Calculated properties

According to DFT-r2SCAN, alpha-gallium oxyhydroxide [Pnma, No. 62] has an electron effective mass of 0.31 m_e.
According to HSE06 with spin-orbit coupling where it matters, over all directions, BaTa2Se4 [Pbcm, No. 57] (carriers: electrons) has an electron effective mass of 0.80 m_e.
According to r2SCAN+rVV10, GeSbO3(AsO4) [P-1, No. 2] has an electron effective mass of 0.45 m_e.
According to HSE06 with spin-orbit coupling where it matters, over all directions, BeSi4O9 [Cc, No. 9] has an electron effective mass of 0.55 m_e.
According to HSE06 with spin-orbit coupling where it matters, over all directions, BaZnO2 (barium zincate) [P3121, No. 152] has an electron effective mass of 0.40 m_e.
According to DFT-r2SCAN, Mg3Ga4O9 [C2/m] has an electron effective mass of 0.33 m_e.
At the r2SCAN+rVV10 level, CdCl2 (cadmium chloride) [P-3m1, No. 164] shows an electron effective mass of 0.38 m_e.
According to r2SCAN+rVV10, without spin-orbit coupling, over all directions, Si5O(AsO4)6 [R-3, No. 148] has an electron effective mass of 0.55 m_e.
According to HSE06 with spin-orbit coupling where it matters, over all directions, Ga3AlTa2Sb2O16 [P2, No. 3] (carriers: electrons) has an electron effective mass of 0.59 m_e.
According to HSE06 with spin-orbit coupling where it matters, over all directions, Si2O3Cl2 [R-3, No. 148] (carriers: electrons) has an electron effective mass of 0.51 m_e.
At the r2SCAN, without spin-orbit coupling, over all directions level, Li2ZnSiS4 [Pc, No. 7] shows an electron effective mass of 0.86 m_e.
According to DFT-r2SCAN, wurtzite beryllium selenide has an electron effective mass of 0.39 m_e.
At the r2SCAN+rVV10 level, Ba2Sr4Cd3Mo3O18 [P-3, No. 147] shows an electron effective mass of 3.58 m_e.
According to r2SCAN+rVV10, without spin-orbit coupling, over all directions, GaS2 [P-1, No. 2] has an electron effective mass of 0.43 m_e.
According to HSE06 with spin-orbit coupling where it matters, over all directions, NdAgO2 [R-3m, No. 166] (remark: without spin-orbit coupling) has an electron effective mass of 0.62 m_e.
At the r2SCAN+rVV10 level, Tl2Al(BO3)3 [C2/c, No. 15] shows an electron effective mass of 0.56 m_e.